Calculations on GaI in #63 with rev-vdW-DF2 yield a volume of 32 Å³/atom. Calculations on SrOs2B2 in #70 with r²SCAN yield a density of 10.55 g/cm³, an energy above competing phases of 76 meV/atom, a cohesive energy of 6.31 eV/atom and a states at Fermi level of 0.59 per eV per atom. Calculations on Sr3SnSe4 in #42 with r²SCAN+rVV10 yield a formation energy of -1.9 eV/atom. With r²SCAN linear response, we obtain for Ba2CrRuO6 in P63mc (transition: Curie) a Curie-Weiss temperature by linear response of -997 K and a magnon bandwidth by linear response of 218 meV. Calculations on La2Co2PdP4 in #115 with r²SCAN yield a lead of parallel spins with both orders on one structure of -2.5 meV per magnetic atom, a change of the lead of parallel spins for each 1% more volume of -0.23 meV per magnetic atom, a size of the moments with parallel spins over that in the opposed order of 0.99 and an excess volume of parallel spins over the opposed order of -0.04 %. Experimentally, FePSe (P21/c) has a density of 6.2 g/cm³ (arsenopyrite type, 298 K, X-ray density). Calculations on FePSe in P21/c with r²SCAN yield a density of 6.36 g/cm³, an energy above competing phases of 105 meV/atom and a cohesive energy of 3.79 eV/atom. Calculations on CuAu-type CuGaSe2 with HSE06 yield a magnetic moment of 0.0 μB/atom. Calculations on LiZrPtGa in #216 with r²SCAN yield a density of 9.60 g/cm³ and a cohesive energy of 4.87 eV/atom. With r²SCAN, we obtain for GaBP2O8 in #154 a magnetic moment of 0.0 μB/atom. Calculations on Re3SiAs6 in #139 with r²SCAN+rVV10 yield a volume of 16 Å³/atom. Calculations on Li2Mg3Mn2N4 in #25 with HSE06 yield a calculated least direct gap of 1.26 eV. Calculations on Ni3In3Ga4 in Im-3m with r²SCAN yield a magnetic moment of 0.0 μB/atom. Calculations on Cs2TiCl4F2 in #12 with r²SCAN+rVV10 yield a density of 3.32 g/cm³, an energy above competing phases of 22 meV/atom and a cohesive energy of 4.17 eV/atom. Calculations on ReZn in R-3m with r²SCAN yield a volume of 15 Å³/atom. Calculations on RbLi2YF6 in #26 with r²SCAN yield a density of 3.75 g/cm³ and a cohesive energy of 4.95 eV/atom. With r²SCAN, we obtain for Fe2InSe2 in #12 a volume of 21 Å³/atom. With r²SCAN, we obtain for Nb5Se4 in #87 a magnetic moment of 0.0 μB/atom. Calculations on NaSbBr6 in R-3 with r²SCAN+rVV10 yield a magnetic moment of 0.0 μB/atom. Calculations on the (110) face of Heusler YPd2Sn with r²SCAN yield a work function of 3.5 eV. Calculations on CuHf2N2 in I4/mmm (no spin) with r²SCAN yield a bulk modulus of 226 GPa. Calculations on MgZrF6 in #63 with the RPA on the volume (on PBEsol's orbitals) yield a volume by the RPA of 17.31 Å³ per atom. Calculations on KNaMnS6 in #146 with r²SCAN yield a magnetic moment of 0.0 μB/atom. Calculations on LiScCl3 in #70 with r²SCAN yield a magnetic moment of 0.0 μB/atom. With optB86b-vdW, we obtain for IrTeBr in #216 a density of 8.09 g/cm³ and an energy above competing phases of 72 meV/atom. With DD-r²SCANH with spin-orbit coupling, we obtain for chalcopyrite LiGaTe2 in #122 an excess of the least direct gap over the band gap by DD-r2SCANH of 0.19 eV. Calculations on ClO2F in Cc with r²SCAN yield a formation energy of -0.3 eV/atom. Calculations on Zr2TcCo in Fm-3m with r²SCAN yield a volume of 17 Å³/atom. Calculations on Sb2Se2S in #62 with r²SCAN+rVV10 yield a formation energy of -0.3 eV/atom. Calculations on Ba2MgO3 in Cmc21 with r²SCAN yield a volume of 19 Å³/atom. Calculations on Ag3Mn2F7 in #8 with r²SCAN+U yield a largest atomic moment of 4.20 μB, a magnetisation of 0.00 T and a lead of parallel spins over the best other order of -4 meV per magnetic atom. With HSE06, we obtain for Fr2ZrAs2 in Cmc21 a calculated least direct gap of 0.58 eV. With PBE, we obtain for KBaBe4As4 in #123 a volume of 20 Å³/atom.